Calculated properties

Calculations on a tetragonal Ru4RhPt3(1 1 0) slab [P4mm] (d_slab = 7.6 Å) with hybrid DFT (HSE06) yield a theoretical VBM–CBM gap of 0.00 eV.